Compound  Space group  System  Method  Result  experiment
In2GaAlP4  I-4  -  r2SCAN+D4  highest Γ-point phonon frequency of the simulation cell 437.1 cm^-1; enthalpy of mixing ΔH_mix from the I-42m end members In3AlP4 and Ga3AlP4 4.235 meV per atom  -
Si3GeN4O2  P1  -  r2SCAN meta-GGA  highest Γ-point phonon frequency of the simulation cell 1074 cm^-1; enthalpy of mixing ΔH_mix from the Cmc21 end members Si2N2O and Ge2N2O 1.914 meV per atom  -
B3AsPSb  Cm  -  DFT (PBEsol)  highest Γ-point phonon frequency of the simulation cell 761.1 cm^-1; enthalpy of mixing ΔH_mix from the Imm2 end members B3As2Sb and B3P2Sb 3.051 meV per atom  -
Ba3GeS3O2  Cmm2  -  DFT (PBEsol)  highest Γ-point phonon frequency of the simulation cell 653.8 cm^-1  -
Al3InNP3  Cm  -  GFN1-xTB (tight binding)  highest Γ-point phonon frequency of the simulation cell 469.9 cm^-1; enthalpy of mixing ΔH_mix from the Cm end members In4NP3 and Al4NP3 -160.1 meV per atom  -
BaCaLaNbO6  Cm  -  SevenNet-l3i5+D3(BJ) (machine-learned potential)  highest Γ-point phonon frequency of the simulation cell 730.0 cm^-1  -
Cs2KAu3Br6  C2/m  -  HSE06 hybrid DFT  highest Γ-point phonon frequency of the simulation cell 246.5 cm^-1; enthalpy of mixing ΔH_mix from the R-3m end members KAuBr2 and CsAuBr2 1.226 meV per atom  -
zinc-blende manganese(II) oxide  -  -  HISS  highest Γ-point phonon frequency of the simulation cell 519.9 cm^-1; maximum atom-resolved spin moment 4.338 μB  MnO (Fm-3m): ordered moment 4.79 μB (for Mn)
AgF3  R-3c  on the lattice of CuF3  PET-OMAD-S (machine-learned potential)  highest Γ-point phonon frequency of the simulation cell 568.8 cm^-1  -
ordered Hf2.5Ti0.5In  C222  -  r2SCAN meta-GGA  highest Γ-point phonon frequency of the simulation cell 218.7 cm^-1; enthalpy of mixing ΔH_mix from the I4/mmm end members Ti3In and Hf3In 15.50 meV per atom  -
YPbGe  Pm  -  r2SCAN meta-GGA  highest Γ-point phonon frequency of the simulation cell 188.3 cm^-1; enthalpy of mixing ΔH_mix from the Cmcm end members YGe2 and YPb2 74.60 meV per atom  -
Au2CdSiTe4  I-42m  -  r2SCAN meta-GGA  highest Γ-point phonon frequency of the simulation cell 329.7 cm^-1  -
In2Al2PSbAs2  Pm  -  PBEsol+D3(BJ)+SOC  highest Γ-point phonon frequency of the simulation cell 401.4 cm^-1; enthalpy of mixing ΔH_mix from the Pmm2 end members In2Al2PAs3 and In2Al2PSb3 15.34 meV per atom  -
AgAuZnGeSe4  I-4  -  DFT (PBEsol)  highest Γ-point phonon frequency of the simulation cell 246.8 cm^-1  -
SrMgZn2H8  Cmmm  -  HSE06 hybrid DFT  highest Γ-point phonon frequency of the simulation cell 1651 cm^-1  -
cubic BaTiO3  Pm-3m  -  DFT (PBEsol)  highest Γ-point phonon frequency of the simulation cell 748.9 cm^-1  -